N at the Σ9 (221)[1-10] symmetric tilt boundary in face-centred cubic Rh, number of solute atoms per unit GB area = 1.15 nm⁻² by r2SCAN (remark: this method missed its lab check) => solute segregation energy from its most stable site in bulk Rh to the most favourable segregation site (negative for exothermic segregation) -1.09 eV